## N on O's site with added H near the interface of amorphous SiO2 on amorphous InGaZnO4 (model 2), 6.4 Å into the amorphous InGaZnO4 from interface 1
r2SCAN meta-GGA results
remark: one site in one model; shallow levels aren't counted; includes a wider rearrangement of the stack; its depth differs with its charge
thermodynamically stable charge state with EF at the valence band maximum of amorphous InGaZnO4: 5 e
thermodynamically stable charge state for EF at the a-InGaZnO4 CBM: 0.00 e

## clean Mo(110) surface, band of the bend of SiH bonded to three Mo (the lower in wavenumber of 2 such; one mode per cell) at the reacting site after the step SiH3(NiPr2) → SiH3* + NiPr2*, 1.1 nm² cell
r²SCAN+rVV10 results
remark: not checked against measurements; the product may have lower forms
surface-normal component of the infrared intensity per cell: 1.5 km/mol

## perovskite-phase SrTiO3 with Ca occupying 4 of the Sr sites in 8 formula units, one quasi-random cell, (111) film at +2% biaxial strain, space group P1
DFT (PBEsol) results
remark: not checked against measurements; the perovskite cell's tilts and polarity may come from its cation order
elastic strain energy relative to the stress-free state: 50.1 meV per formula unit

## monoclinic P21/c HfO2 co-doped with Mg (3.12%) and Mo (3.12%) on the cation sublattice, stress-free, one quasi-random Hf30MgMoO64 cell
DFT (PBEsol) results
remark: not checked against measurements
E − E_Pca2_1: -58.2 meV per formula unit

## OH on graphite(0001), coverage 0.77 per nm², intact
r²SCAN+rVV10 results
surface deformation energy: 1.17 eV
E(adsorbate in adsorbed geometry) − E(relaxed free adsorbate): 0.00 eV
interaction energy of the deformed adsorbate and surface: -1.76 eV
nonlocal dispersion contribution to the adsorption energy: -0.11 eV
ZPE change on adsorption: 0.16 eV
top harmonic vibrational wavenumber of the adsorbate: 3740 cm⁻¹

## amorphous 2:3:1 indium-gallium-zinc oxide, In atom (with a share of the trapped electrons; neighbours O at 2.12, 2.15, 2.23 and 2.42 Å; nearest metal In at 2.95 Å; 1.82 Å from the defect) at an O vacancy with one H 3.4 Å away (charge -1; as H on metal; the missing O was bonded to 2 In, 1 Ga and 1 Zn; the metals nearest to the vacant site are In at 1.5 Å, In at 1.8 Å, In at 2.6 Å, In at 2.8 Å and Ga at 3.4 Å)
HSE06 on r²SCAN geometries results
remark: such values missed their lab check, which had only other elements; a learned potential made the glass; metals trap two of the electrons, and in HSE06 such forms are almost never as stable as charge +1
¹¹⁵In quadrupole coupling C_Q (eQV_zz/h): 246 MHz
η (EFG): 0.62

## alpha-aluminum(III) oxide (space group R-3c, no. 167), C_Al–Cl_O center, charge 0, atom: C with 2 O at 1.39 to 1.41 Å, 1 Cl at 2.01 Å and 1 Al at 2.17 Å, part of the defect
HSE06 ΔSCF on r²SCAN geometries results
remark: such values missed their lab check
C 1s core-level shift with respect to C_Al in the +1 charge state: -4.09 eV

## a parallel bilayer of GaS with its upper layer shifted 1/6 of the cell's long diagonal from AbbA AbbA stacking, at +2% biaxial strain, sites lettered from the bottom, anions in capitals, AbbA BccB is at 1/3
r²SCAN+rVV10 results
remark: not checked against measurements
E_rel (reference: AbbA BccB stacking): 43.83 meV per unit cell
distance from the top atomic plane of the lower layer to the bottom atomic plane of the upper layer: 3.545 angstrom
potential step (top vacuum minus bottom vacuum): -0.4 mV

## O_i near the interface between amorphous Al2O3 and β-Ga2O3(-201), 3.1 Å into the amorphous Al2O3 from interface 1, bonded to 2 Al + 1 O at charge +2, bonded to 3 Al at charge -2, Fermi level at the VBM of β-Ga2O3, against O2 molecules
HISS results
remark: one site in one model; its depth differs with its charge; not checked against measurements
defect formation energy in charge state +2: -3.08 eV
defect formation energy in charge state +1: -1.50 eV
defect formation energy in charge state -1: 5.35 eV

## monoclinic HfO2 (space group P21/c), Si on Hf's site next to W on Hf's site, net spin 2 μB at charge -2 and 1 μB at charge -3, in a metastable form at charge -2
r2SCAN meta-GGA results
remark: the pair isn't bound at some charges; one charge would lose its carrier to a band; such barriers missed their lab check, and real ones can be far lower
ΔEb for electron capture, q = -2 (classical, from potential energy curves along the configuration coordinate): 0.19 eV

## Ta segregated at the Σ3 (112)[1-10] symmetric tilt grain boundary in fcc Ir, one solute atom per 0.72 nm²
DFT (PBEsol) results
remark: only its sign in r2SCAN was checked against measurements
ΔW_sep per solute atom (Rice-Wang), solute at the most stable site of either fracture surface, negative for embrittlement: -0.35 eV

## alpha-quartz silicon(IV) oxide (space group P3221, no. 154), Zr_Si–Vac_Si center, net spin 0 μB at charge -2 and 1 μB at charge -3, in a metastable form at charge -2
r2SCAN meta-GGA results
remark: it has rearranged away from the named sites; the same atoms are lower as another defect; one charge is never the lowest (negative U); an unsure charge correction; this method missed its lab check
triple acceptor level (−3/−2) above Ev: 3.60 eV
triple acceptor level (−3/−2) below Ec: 3.01 eV